Simulation summary

* (001) surface of monoclinic HfO<sub>2</sub>, hydroxylated with 7.6 bridging OH per nm², reaction O-H* + Zr(NMe2)4 → O-Zr(NMe2)3* + HNMe2 (first ligand exchange), 1.06 nm² cell: r2SCAN+rVV10 length of the new Zr-O bond in the product 2.14 Å